As1 Ba1 F1 (Cmcm) by PBEsol → lowest optical phonon at the zone centre (negative if imaginary) 78.09 cm⁻¹
CoPtFe6 (P-6m2) by EAM (force field) (remark: not the ground state) → lowest optical phonon at the zone centre (negative if imaginary) 83.66 cm⁻¹
La6 Pb2 Sn1 (Amm2) by SevenNet-l3i5 (machine-learned potential) (remark: doubtful) → lowest optical phonon at the zone centre (negative if imaginary) 34.56 cm⁻¹
Al5 In2 N8 Sc1 (Cm) by PBEsol → lowest optical phonon at the zone centre (negative if imaginary) 93.27 cm⁻¹, mean electronic relative permittivity 5.609, long-wavelength refractive index (mean over directions) 2.368
Ag1 In5 S7 Se1 (R3m) by PET-OMat-S (machine-learned potential) → lowest optical phonon at the zone centre (negative if imaginary) 41.33 cm⁻¹
Fe1 Hf2 Si2 (Immm) by SevenNet-0 (machine-learned potential) → lowest optical phonon at the zone centre (negative if imaginary) 101.1 cm⁻¹
Co4 Pt1 Ti1 (F-43m) by r2SCAN+rVV10 (remark: doubtful) → lowest optical phonon at the zone centre (negative if imaginary) 67.15 cm⁻¹
HfZrPtS6 (Cm) by rVV10 → lowest optical phonon at the zone centre (negative if imaginary) 50.32 cm⁻¹
C1 Cd1 Mn1 Sc2 (P4/mmm) by PBEsol (remark: not the ground state; doubtful) → lowest optical phonon at the zone centre (negative if imaginary) 93.60 cm⁻¹
Cd1 Fe1 Mg5 (Ama2) by SevenNet-l3i5 (machine-learned potential) (remark: not the ground state) → lowest optical phonon at the zone centre (negative if imaginary) 44.39 cm⁻¹
C$_9$H$_6$FeO$_8$ (P-1), at 1.5 GPa by rVV10 → lowest optical phonon at the zone centre (negative if imaginary) 42.43 cm⁻¹
NaAgS (Cmme) by PBEsol → lowest optical phonon at the zone centre (negative if imaginary) 34.08 cm⁻¹
C$_{24}$H$_{16}$ (P2$_1$), at 2 GPa by rVV10 → lowest optical phonon at the zone centre (negative if imaginary) 32.74 cm⁻¹
Mn2 Ni1 Pd1 Pt2 Ru2 (C2/m) by PET-OMat-S (machine-learned potential) → lowest optical phonon at the zone centre (negative if imaginary) 56.34 cm⁻¹
Zr3C2 (P4/mbm) by PBEsol → lowest optical phonon at the zone centre (negative if imaginary) 155.4 cm⁻¹
La3 Ru1 Sn1 (Pm-3m) by optPBE-vdW → lowest optical phonon at the zone centre (negative if imaginary) 36.89 cm⁻¹
Fe2 Mn1 Sn3 (Cmmm) by PET-OMat-S (machine-learned potential) → lowest optical phonon at the zone centre (negative if imaginary) 87.59 cm⁻¹
Al3 As4 In3 P2 (P3m1) by SevenNet-l3i5 (machine-learned potential) → lowest optical phonon at the zone centre (negative if imaginary) 32.71 cm⁻¹
Hf1 Pd4 Pt2 Zr1 (P4/mmm) by MACE-MPA-0 (machine-learned potential) → lowest optical phonon at the zone centre (negative if imaginary) 97.92 cm⁻¹
Cd5Cu (Cmmm) by PET-OMAD-S (machine-learned potential) → lowest optical phonon at the zone centre (negative if imaginary) 62.34 cm⁻¹
Ag1 Al2 Cu2 Ir3 (Pmmm) by PBEsol → lowest optical phonon at the zone centre (negative if imaginary) 67.69 cm⁻¹
half-Heusler TiNiGe (F-43m) by PBEsol → lowest optical phonon at the zone centre (negative if imaginary) 245.9 cm⁻¹, mean electronic relative permittivity 21.68, long-wavelength refractive index (mean over directions) 4.657, birefringence (extraordinary less ordinary index) 0.000
Mg1 Pb2 S4 Sn1 (Pmm2) by SevenNet-0 (machine-learned potential) → lowest optical phonon at the zone centre (negative if imaginary) -92.50 cm⁻¹
As1 Ge1 H1 Rb2 (P2$_1$/m) by SG4 → lowest optical phonon at the zone centre (negative if imaginary) 38.09 cm⁻¹
C1 Ge8 Sn1 (R3m) by MACE-MPA-0 (machine-learned potential) → lowest optical phonon at the zone centre (negative if imaginary) 38.58 cm⁻¹
Al1 Cu2 Rh2 Ti3 (Pmm2) by PET-OMat-S (machine-learned potential) → lowest optical phonon at the zone centre (negative if imaginary) 31.54 cm⁻¹
C3 Si1 Ta3 Zr1 (R3m) by MACE-MPA-0 (machine-learned potential) → lowest optical phonon at the zone centre (negative if imaginary) 62.38 cm⁻¹
Ca1 In1 Si2 Zn1 (I-4m2) by PBEsol → lowest optical phonon at the zone centre (negative if imaginary) 58.15 cm⁻¹
Al2 Ga3 P4 Sb1 (Cm) by PET-OMat-S (machine-learned potential) → lowest optical phonon at the zone centre (negative if imaginary) 58.79 cm⁻¹
Ag1 Cd1 Rb1 S2 (P2/c) by PET-OMAD-S (machine-learned potential) → lowest optical phonon at the zone centre (negative if imaginary) 27.63 cm⁻¹
ordered Mg$_{0.75}$Cd$_{0.25}$F$_2$ (Cmmm) by PBEsol → lowest optical phonon at the zone centre (negative if imaginary) 63.88 cm⁻¹, mean electronic relative permittivity 2.161, long-wavelength refractive index (mean over directions) 1.470
C$_6$H$_{15}$N$_3$O$_7$ (P2$_1$), at 3 GPa by r2SCAN+D3(BJ) → lowest optical phonon at the zone centre (negative if imaginary) 43.35 cm⁻¹